Calculated properties

1. an isolated pair of neutral In and Os atoms, lowest electronic state found: scalar-relativistic r²SCAN highest occupied orbital energy (1.5 Å apart) -4.37 eV, highest occupied orbital energy (1.6 Å apart) -4.52 eV, highest occupied orbital energy (1.8 Å apart) -4.38 eV, highest occupied orbital energy (2 Å apart) -3.90 eV, highest occupied orbital energy (2.2 Å apart) -4.51 eV, highest occupied orbital energy (2.4 Å apart) -4.63 eV
2. amorphous oxide of Ga and Zn in the atomic ratio 1:5, Ga atom (neighbours O at 1.80, 1.82, 1.83 and 1.93 Å; nearest metal Zn at 3.00 Å; 4.48 Å from the defect) at an O vacancy (charge +1; the missing O was bonded to 5 Zn; nearest metals Zn at 2.2 Å, Zn at 2.2 Å, Zn at 2.3 Å, Zn at 2.4 Å and Zn at 2.7 Å): LAK on r²SCAN geometries (remark: a learned potential made the glass; it may ionize in a larger cell; this form is never the stable one in HSE06) net s spin on the atom (in its PAW sphere) 0.002 electrons, net p spin on the atom (in its PAW sphere) 0.003 electrons, net d spin on the atom (in its PAW sphere) 0.001 electrons
3. hydroxyl-covered (0001) face of alpha-Al2O3 bearing 15.3 bridged OH groups per square nanometre, Sn atom (in F3Sn; bonded to 3 F, and to 2 O of the surface) of reacted SnF4 (split into F3HOSn (with OH from the slab, on O) and F (on Al)), coverage 0.73 per nm²: r²SCAN on r²SCAN+rVV10 geometries (remark: other products may be lower) Bader charge of Sn (ground state) 2.61 e
4. initially bare TiN(100), then modified (N replaced by O: 8.4 per nm²), recoil ejection of Ti from the surface, kick along the outward normal to the Ti atom, which has 2 Ti-N and 3 Ti-O bonds to the surface and lies 0.36 Å below the highest atom, 0.71 nm² cell at 0 K: r²SCAN molecular dynamics (remark: not checked against measurements; the free atom's calculated spin isn't the real one's; from the kinematics of one elastic head-on hit from behind, so not a sputtering threshold) minimum He ion energy to give the threshold recoil 23.2 eV, minimum Ne ion energy to give the threshold recoil 7.91 eV, minimum Ar ion energy to give the threshold recoil 6.65 eV, minimum Kr ion energy to give the threshold recoil 7.13 eV, minimum Xe ion energy to give the threshold recoil 8.42 eV, minimum electron energy to give the threshold recoil 128 keV